Simulation summary

crystal  symmetry  method  result  measured
Zr  P63/mmc  DFT (r2SCAN)  density 6.42 g/cm³; energy above competing phases 68 meV/atom; cohesive energy 5.62 eV/atom; states at Fermi level 1.46 per eV per atom  Zr (α, P63/mmc): cohesive energy = 141.6 kcal/mol (standard sublimation enthalpy); Zr (α, hcp, P63/mmc): density = 6.52 g/cm³ (293 K)
Zn2BeSi3As6  C2  DFT (r2SCAN)  density 4.53 g/cm³; energy above competing phases 5 meV/atom; cohesive energy 3.44 eV/atom  -